DFT results

| compound | case | method | remark | r(C-F) [Å] | C-C bond distance [Å] | height h above the top non-H atom of the adsorbate-free slab [Å] |
|---|---|---|---|---|---|---|
| bare (0001)-oriented titanium surface | C atom (in C5HF4O2; bonded to 2 F and C; one of 2 alike) of reacted hexafluoroacetylacetone (enol) (split into C5HF4O2 (on Ti), 2 × F (on Ti) and H (on Ti)), adsorbate coverage of 0.84 per nm² | r²SCAN+rVV10 | other products may be lower | 1.32 | 1.33 | 3.4 |